Computed values

Crystal & Symmetry & Case & Method & Remark & Result \\
\hline
β-CuPd & - & - & r2SCAN & - & mean Fermi velocity ⟨vF⟩ 4.333 10⁵ m/s; intraband plasma frequency ωp (isotropic average) 5.973 eV; orientation-averaged ρλ product 9.636 10⁻¹⁶ Ω m² \\
L11 CuPt & - & - & PBE & - & mean Fermi velocity ⟨vF⟩ 7.284 10⁵ m/s \\
cubic In3Lu & Pm-3m, cubic & - & optB86b-vdW & doubtful & mean Fermi velocity ⟨vF⟩ 7.470 10⁵ m/s \\
cubic CoSn & Pm-3m, cubic & - & LDA & doubtful & mean Fermi velocity ⟨vF⟩ 2.498 10⁵ m/s \\
hexagonal NiTe (nickel monotelluride) & P6_3/mmc, hexagonal & lattice fixed to that of PdTe & r2SCAN & - & mean Fermi velocity ⟨vF⟩ 4.278 10⁵ m/s; spin polarisation of the electronic states near the Fermi level -3.66 %; largest local spin magnetic moment μ_spin 0.151 Bohr magnetons \\
rhombohedral O2PtSn & R-3m, rhombohedral & - & PBE & doubtful & mean Fermi velocity ⟨vF⟩ 4.888 10⁵ m/s \\
B2 cobalt monoaluminide & Pm-3m, cubic & - & PBEsol & doubtful & mean Fermi velocity ⟨vF⟩ 3.257 10⁵ m/s \\
rhombohedral AgAl3 & R-3m, rhombohedral & lattice fixed to that of NiAl3 & PBEsol & doubtful & mean Fermi velocity ⟨vF⟩ 9.352 10⁵ m/s \\
orthorhombic CaGe & Cmcm, orthorhombic & - & r2SCAN & doubtful & mean Fermi velocity ⟨vF⟩ 4.028 10⁵ m/s \\
Ba & Im-3m & at 4.5 GPa & PBE & - & mean Fermi velocity ⟨vF⟩ 4.678 10⁵ m/s; intraband plasma frequency ωp (isotropic average) 4.263 eV; orientation-averaged ρλ product 14.61 10⁻¹⁶ Ω m² \\
hcp La & P63/mmc & - & PBEsol+SOC & doubtful & mean Fermi velocity ⟨vF⟩ 2.825 10⁵ m/s \\
cubic Ni3Si (trinickel silicide) & Pm-3m, cubic & - & AM05 & - & mean Fermi velocity ⟨vF⟩ 1.672 10⁵ m/s \\
fcc calcium metal & Fm-3m, cubic & at a pressure of 3 GPa & WC & - & mean Fermi velocity ⟨vF⟩ 3.012 10⁵ m/s \\
TiTaAg2 & P-6m2 & - & PBEsol & doubtful & mean Fermi velocity ⟨vF⟩ 2.931 10⁵ m/s \\
Ti2Cd & I4/mmm & - & PBE & doubtful & mean Fermi velocity ⟨vF⟩ 2.470 10⁵ m/s \\
hexagonal CuIr & P-6m2, hexagonal & - & SCAN & doubtful & mean Fermi velocity ⟨vF⟩ 3.133 10⁵ m/s \\